Simulation summary

formula	case	method	remark	result
stepped Ru(10$\bar{1}$5) with one Ru atom at a depth of 2.3 Å replaced by O	O moves off-site on relaxation	rev-vdW-DF2	metastable, as the impurity lies over 1 eV lower away from the site	perpendicular height of oxygen measured from the outermost atoms of the clean surface -3.24 Å; O displacement from the ideal lattice site 1.00 Å; nearest-neighbor O–Ru distance 1.98 Å; net Bader charge of O -0.83 e; largest host-lattice atomic displacement u$_{max}$ 0.17 Å
O in place of one Si atom 0.5 Å below the Si/Ti-terminated C54-TiSi2(131) surface	axes a < b < c, O relaxes off the site	rev-vdW-DF2	-	perpendicular height of oxygen measured from the outermost atoms of the clean surface 0.80 Å; O displacement from the ideal lattice site 2.23 Å; nearest-neighbor O–Si distance 1.68 Å; nearest-neighbor O–Ti distance 1.87 Å; net Bader charge of O -1.38 e; largest host-lattice atomic displacement u$_{max}$ 0.55 Å
O substituting for one W atom at a depth of 5.1 Å in Si-terminated tetragonal WSi$_2$(112)	O moves off-site on relaxation	rev-vdW-DF2	-	perpendicular height of oxygen measured from the outermost atoms of the clean surface -5.48 Å; O displacement from the ideal lattice site 1.23 Å; nearest-neighbor O–Si distance 1.71 Å; net Bader charge of O -1.64 e; largest host-lattice atomic displacement u$_{max}$ 0.27 Å
O-doped Rh(111) (one substitutional O in the topmost layer)	O moves off-site on relaxation	rev-vdW-DF2	-	perpendicular height of oxygen measured from the outermost atoms of the clean surface 1.13 Å; O displacement from the ideal lattice site 2.02 Å; nearest-neighbor O–Rh distance 1.89 Å; net Bader charge of O -0.69 e; largest host-lattice atomic displacement u$_{max}$ 0.08 Å